Compound & Case & Functional & Remark & Total aluminum spin population [electrons] & Total iridium spin population [electrons] & Total oxygen spin population [electrons] \\
\hline
α-Al$_{2}$O$_{3}$ & iridium interstitial, q = 0, S = 1/2, approximately C1 symmetry & r2SCAN on HSE06 geometries & this charge is never the stable one & -0.01 & 0.74 & 0.27 \\